DFT results

PbSnSTe (Pmm2, No. 25), (001)-plane biaxial strain: -3%
functional: PBE
avg. in-plane stress (+ = tension): -2.290 GPa